formula; space group; lab value; method; result
Y2MgGe2; P4/mbm; -; PBEsol; "mass per unit volume 5.31 g/cc; DOS at the Fermi level 0.31 per eV per atom"
Mg6AgGa5; Cmmm; -; r2SCAN; "mass per unit volume 4.55 g/cc; E_compound − E_competing phases 46 meV per atom; cohesive energy (E_coh) 2.41 eV per atom; DOS at the Fermi level 0.29 per eV per atom"
Sc11Ga20WO48; F222; -; r2SCAN; "mass per unit volume 5.54 g/cc; E_compound − E_competing phases 87 meV per atom; cohesive energy (E_coh) 5.67 eV per atom"
IrSi2; Fm-3m; -; r2SCAN; "mass per unit volume 9.02 g/cc; E_compound − E_competing phases 58 meV per atom; cohesive energy (E_coh) 6.02 eV per atom; DOS at the Fermi level 0.31 per eV per atom"
CsCl-type YZn; -; -; r²SCAN+rVV10; "mass per unit volume 5.72 g/cc; cohesive energy (E_coh) 3.40 eV per atom; DOS at the Fermi level 0.961 per eV per atom"
Tl3InS2; P31m; -; r²SCAN+rVV10; "mass per unit volume 7.82 g/cc; E_compound − E_competing phases 71 meV per atom; cohesive energy (E_coh) 3.05 eV per atom"
Ti2NbSn; Fm-3m; -; PBEsol; "mass per unit volume 7.37 g/cc; E_compound − E_competing phases 65 meV per atom; DOS at the Fermi level 0.82 per eV per atom"
Ti2NiSi2; C2/m; -; r2SCAN; "mass per unit volume 5.06 g/cc; E_compound − E_competing phases 32 meV per atom; cohesive energy (E_coh) 5.48 eV per atom; DOS at the Fermi level 0.67 per eV per atom"
Nd8MnCr7O24; P-1; -; r²SCAN+U; "mass per unit volume 7.00 g/cc; E_compound − E_competing phases 10 meV per atom"
LiBeBO3; P-1; -; r²SCAN+rVV10; "mass per unit volume 2.48 g/cc; E_compound − E_competing phases 16 meV per atom; cohesive energy (E_coh) 6.09 eV per atom"
Mn15Ni16Ru; Fm-3m; -; r2SCAN; "mass per unit volume 7.80 g/cc; E_compound − E_competing phases 35 meV per atom; cohesive energy (E_coh) 4.28 eV per atom; DOS at the Fermi level 0.59 per eV per atom"
3R-ZnIn2S4; -; density = 4.38 g/cm³ ((III)a layered polytype); r²SCAN+rVV10; "mass per unit volume 4.42 g/cc; E_compound − E_competing phases 79 meV per atom; cohesive energy (E_coh) 3.50 eV per atom"
BiZn24V15O64; Cm; -; r2SCAN; "mass per unit volume 5.09 g/cc; E_compound − E_competing phases 15 meV per atom; cohesive energy (E_coh) 4.87 eV per atom"
Y5Sb4S; C2/m; -; r2SCAN; "mass per unit volume 5.68 g/cc; E_compound − E_competing phases 23 meV per atom; cohesive energy (E_coh) 4.92 eV per atom; DOS at the Fermi level 0.22 per eV per atom"
BeSnP2; I-42d; -; r2SCAN; "mass per unit volume 3.96 g/cc; E_compound − E_competing phases 4 meV per atom; cohesive energy (E_coh) 3.75 eV per atom"
PbB2Se4; P21/c; -; r2SCAN; "mass per unit volume 5.56 g/cc; E_compound − E_competing phases 79 meV per atom; cohesive energy (E_coh) 3.88 eV per atom"